Calculated properties

When TiV$_{3}$O$_{9}$ [P2$_{1}$/c] is calculated with r2SCAN+U, the shear modulus is 44 GPa and the Young's modulus is 107 GPa.

When SrCaNi [P2$_{1}$/m] is calculated with r2SCAN+rVV10, the shear modulus is 9 GPa and the Young's modulus is 24 GPa.

We ran r²SCAN on InAl3N4 [Cm] and found that its shear modulus is 104 GPa and its Young's modulus is 263 GPa.

When BaAu2As4 [Fddd] is calculated with r²SCAN, the shear modulus is 13 GPa and the Young's modulus is 34 GPa.

When Bi$_{3}$SiS$_{6}$ [P-1] is calculated with r2SCAN+rVV10, the shear modulus is 15 GPa and the Young's modulus is 40 GPa.

When Pt$_{5}$ZnSi [P4/mmm] is calculated with r²SCAN, the shear modulus is 79 GPa and the Young's modulus is 212 GPa.

When KBaPS$_{4}$ [Pnma] is calculated with r2SCAN+rVV10, the shear modulus is 10 GPa and the Young's modulus is 25 GPa.

We ran r²SCAN on LuInO3 [P63cm] and found that its shear modulus is 65 GPa and its Young's modulus is 173 GPa.

When perovskite NdMnO$_{3}$ is calculated with r2SCAN+U, the shear modulus is 69 GPa and the Young's modulus is 180 GPa.

We ran r²SCAN on Mg$_{2}$ZrIr$_{3}$ [P-3m1] and found that its shear modulus is 84 GPa and its Young's modulus is 217 GPa.

When Mg$_{5}$SeS$_{4}$ [R-3m] is calculated with r2SCAN+rVV10, the shear modulus is 56 GPa and the Young's modulus is 136 GPa.

We ran GGA-PBEsol on Ca$_{3}$Ir$_{4}$Ge$_{4}$ [I-43m] and found that its shear modulus is 43 GPa and its Young's modulus is 116 GPa.

When CoNi$_{7}$Si$_{8}$ [P-1] is calculated with r²SCAN, the shear modulus is 93 GPa and the Young's modulus is 238 GPa.

When Sr$_{2}$YSbO$_{6}$ [P2$_{1}$/c] is calculated with r²SCAN, the shear modulus is 78 GPa and the Young's modulus is 198 GPa.

We ran r²SCAN on AgMg$_{2}$InSe$_{4}$ [Cm] and found that its shear modulus is 15 GPa and its Young's modulus is 40 GPa.

When ZrTi$_{2}$Ga$_{5}$ [P4/mbm] is calculated with r2SCAN+rVV10, the shear modulus is 78 GPa and the Young's modulus is 193 GPa.

We ran r2SCAN+rVV10 on CaCu4Al8 [I4/mmm] and found that its shear modulus is 77 GPa and its Young's modulus is 186 GPa.

We ran r2SCAN+rVV10 on Mg$_{5}$Hf$_{3}$ [P-6m2] and found that its shear modulus is 36 GPa and its Young's modulus is 91 GPa.

We ran r²SCAN on ZrMnGe [Pnma] and found that its shear modulus is 85 GPa and its Young's modulus is 207 GPa.

We ran GGA-PBEsol on L12 YPd$_{3}$ and found that its shear modulus is 57 GPa and its Young's modulus is 151 GPa.

When TlAs$_{3}$O$_{8}$ [P-3] is calculated with r²SCAN, the shear modulus is 28 GPa and the Young's modulus is 68 GPa.

We ran r²SCAN on FeCoB [Fmmm] and found that its shear modulus is 148 GPa and its Young's modulus is 375 GPa.

When AgCu$_{2}$AsTe$_{4}$ [I-42m] is calculated with r2SCAN+rVV10, the shear modulus is 18 GPa and the Young's modulus is 50 GPa.

When SmZn$_{2}$Ga$_{2}$ [I4/mmm] is calculated with r²SCAN, the shear modulus is 56 GPa and the Young's modulus is 139 GPa.